{"compound": "freestanding (011)-oriented HfO2 thin film 4 cation layers thick, cut from the ferroelectric orthorhombic Pca2_1 phase", "system": "polar direction c, 37 Å² surface cell with 1 H⁺ attached to the negative face and 1 OH⁻ to the positive face", "method": "r2SCAN on r2SCAN+rVV10 geometries", "remark": "not checked against measurements; sensitive to the arrangement of H", "vacuum level (VL) offset of the +P face with respect to the −P face [eV]": 1.18}
{"compound": "freestanding (101)-oriented Hf0.5Zr0.5O2 thin film 8 cation layers thick, cut from the ferroelectric orthorhombic Pca2_1 phase", "system": "polar axis [001], Hf planes alternating with Zr planes, adsorbed Cl⁻ (positive face) and H⁺ (negative face), each at a coverage of 1 per 37 Å²", "method": "r2SCAN on r2SCAN+rVV10 geometries", "remark": "not checked against measurements; sensitive to the arrangement of H", "vacuum level (VL) offset of the +P face with respect to the −P face [eV]": 1.36}